PBE predicts that 4H-S2Sn (remark: doubtful: it includes the strain energy of another functional's geometry) has an energy difference ΔE with respect to the I-42d phase of -63.08 meV/atom.